Calculations on magnesium-doped AlN with a dopant concentration of 10^16.2 cm⁻³, annealed at 850 °C after growth at 900 °C, an anion share of 1 and a hydrogen partial pressure of 10^0 bar with VASP (PBEsol with hybrid band edges) (remark: hydrogen from H2 or its compound with the anion, whichever gives it the lower chemical potential) yield an acceptor ionization energy of 1.22 eV.